r²SCAN, for its lowest face predicts that triclinic Zr7N8 in P-1 has a specific surface energy of 1.42 J m-2 and an electron work function of 2.30 eV.

r²SCAN+rVV10, for its lowest face predicts that trigonal La4Se2Br3 in P-3m1 has a specific surface energy of 0.11 J m-2 and an electron work function of 3.83 eV.

r²SCAN+rVV10, for its lowest face predicts that orthorhombic La3PtSi3 in Imm2 has a specific surface energy of 0.77 J m-2 and an electron work function of 2.50 eV.

r²SCAN, for its lowest face predicts that orthorhombic La3Ni2Ga3 in Cmcm has a specific surface energy of 0.65 J m-2 and an electron work function of 2.34 eV.

r²SCAN+rVV10, for its lowest face predicts that rhombohedral Hf3ZrC2 in R-3m has a specific surface energy of 2.22 J m-2 and an electron work function of 3.73 eV.

r²SCAN, for its lowest face gives tetragonal Zr2CuSb3 in P-4m2 a specific surface energy of 0.68 J m-2 and an electron work function of 4.66 eV.

r²SCAN, for its lowest face predicts that monoclinic Sc3SiSe2 in C2/c has a specific surface energy of 0.67 J m-2 and an electron work function of 3.49 eV.

r²SCAN, for its lowest face gives hexagonal Ba3CoIr2O9 in P6_3/mmc a specific surface energy of 0.79 J m-2 and an electron work function of 3.41 eV.

r²SCAN, for its lowest face gives L12 Fe3Ge a specific surface energy of 1.79 J m-2 and an electron work function of 4.65 eV.

r²SCAN, for its lowest face gives monoclinic MgHf5N6 in C2/m a specific surface energy of 1.64 J m-2 and an electron work function of 1.83 eV.

r²SCAN+rVV10, for its lowest face gives BiScSe3 in Pnma a specific surface energy of 0.25 J m-2 and an ionisation energy (IE) for this crystal face of 5.70 eV.

r²SCAN, for its lowest face predicts that monoclinic La3Ge2Si2 in C2/m has a specific surface energy of 0.80 J m-2 and an electron work function of 2.31 eV.